Calculations on amorphous In–Zn mixed oxide, In:Zn = 1:1 in at.% with HSE06 hybrid DFT (remark: a learned potential made the glass; not checked against measurements) yield a mean electron effective mass of 0.228 m_e.
Calculations on amorphous In-Sn-Zn oxide (In:Sn:Zn = 1:1:1) with r2SCAN meta-GGA (remark: a learned potential made the glass; not checked against measurements) yield a mean electron effective mass of 0.209 m_e, an electronic dielectric constant of 4.37 and a density of 6.49 g/cm³.